Simulation summary

According to DFT-r2SCAN, the Hf2Zr2CuAu (103) surface (P4/mmm) has a surface formation energy of 1.7 J m⁻².
According to r2SCAN+rVV10, the Cd4BeSe5 (121) surface (I-4) (remark: may be polar) has a surface formation energy of 0.7 J m⁻².
At the DFT-r2SCAN level, the GaO (132) surface (Imm2) shows a surface formation energy of 1.2 J m⁻².
According to r2SCAN+U, the Ba4Sr4PbFe4Hf2O16Br6 (010) surface (Pmna) has a surface formation energy of 0.1 J m⁻².
According to DFT-r2SCAN, the GeO2 (401) surface (C2/m) has a surface formation energy of 1.1 J m⁻².
At the DFT-r2SCAN level, the Sc3Os4Sn (110) surface (Im-3m) shows a surface formation energy of 2.0 J m⁻².
According to DFT-r2SCAN, the (001) surface of V4MoC4 (I4/m) has a surface formation energy of 1.8 J m⁻².
At the DFT-r2SCAN level, the CaCu2Ga8 (112) surface (I4/mmm) shows a surface formation energy of 0.9 J m⁻².
According to DFT-r2SCAN, the Ca3ZnO (100) surface (Pm-3m) has a surface formation energy of 0.6 J m⁻².
According to r2SCAN+rVV10, the TiGeCl6 (11-20) surface (R3) has a surface formation energy of 0.2 J m⁻².
At the r2SCAN+rVV10 level, the orthorhombic SiS2 (120) surface shows a surface formation energy of 0.1 J m⁻².
According to DFT-r2SCAN, the HfCuSi (210) surface (Pnma) has a surface formation energy of 1.8 J m⁻².
At the DFT-r2SCAN level, the ErPdHg (11-21) surface (P-62m) shows a surface formation energy of 1.0 J m⁻².
According to DFT-r2SCAN, the Ta3Ge (210) surface (Pnma) has a surface formation energy of 2.5 J m⁻².
At the DFT-r2SCAN level, the Ti2VMoC4 (10-10) surface (P6_3/mmc) shows a surface formation energy of 2.3 J m⁻².
At the DFT-r2SCAN level, the Na2InAlSn4 (110) surface (P2_1) shows a surface formation energy of 0.5 J m⁻².